Calculated properties

r2SCAN on HSE06 geometries predicts that O-site F complexed with O-site F in quartz-type germanium(IV) oxide (charge -1, spin 1/2, about C1 symmetry, nucleus: Ge with 2 O at 1.82 Å, 1 F at 1.83 Å and 1 Ge at 2.67 Å, with the most spin) (remark: this charge is never the stable one; the isotropic part lacks core polarization) has an isotropic ⁷³Ge hyperfine coupling a of -656 MHz and an axial ⁷³Ge hyperfine coupling b (A∥ = a + 2b) of -9.58 MHz. HSE06 predicts that a substitutional Sn atom complexed with a H interstitial defect in diamond-cubic germanium (Fd-3m) (at the measured lattice, charge 0, spin 1/2, about C3v symmetry, nucleus: Ge with 3 Ge at 2.43 to 2.45 Å and 1 Sn at 2.60 Å, 2.6 Å from the atom with the most spin, mean of 3 alike) (remark: this charge is never the stable one; sensitive to the k-mesh; rough, as it's sensitive to the k-mesh; the isotropic part lacks core polarization) has an isotropic ⁷³Ge hyperfine coupling a of -5.26 MHz and an axial ⁷³Ge hyperfine coupling b (A∥ = a + 2b) of -1.49 MHz. r2SCAN on HSE06 geometries predicts that a Mn interstitial defect in zinc-blende SiGe (an ordered alloy, charge +1, spin 2, about C3v symmetry, nucleus: Ge with 4 Si at 2.39 to 2.40 Å, 4.9 Å from the atom with the most spin, mean of 3 alike) (remark: the isotropic part lacks core polarization) has an isotropic ⁷³Ge hyperfine coupling a of -1.84 MHz and an axial ⁷³Ge hyperfine coupling b (A∥ = a + 2b) of -0.36 MHz.